Simulation summary

r2SCAN+rVV10 with HSE06 band edges predicts that a Se vacancy in Cu2HgSnTe2Se2 (space group C2, no. 5) (in the growth regime where the defect forms most readily) has a defect formation energy at the valence band maximum (q = 0) of 0.90 eV and a defect formation energy at the valence band maximum (q = -2) of 2.19 eV.
r2SCAN with HSE06 band edges predicts that Li at the Zn position in Cu2ZnSiTeS3 (space group Cm, no. 8) (in the growth regime where the defect forms most readily) has a defect formation energy at the valence band maximum (q = 0) of 0.61 eV and a defect formation energy at the valence band maximum (q = -1) of 0.72 eV.